{"compound": "LuScO2", "space_group": "R-3m", "method": "r2SCAN+rVV10", "bulk modulus [GPa]": 134}
{"compound": "Magnéli phase tetravanadium heptoxide", "method": "r²SCAN", "bulk modulus [GPa]": 215}
{"compound": "Ca1 Cu4 P2", "space_group": "P4_2/mnm, no. 136", "method": "r2SCAN+rVV10", "bulk modulus [GPa]": 120}
{"compound": "NaAl(AsO4)F", "space_group": "C2/c", "method": "r2SCAN+rVV10", "bulk modulus [GPa]": 109}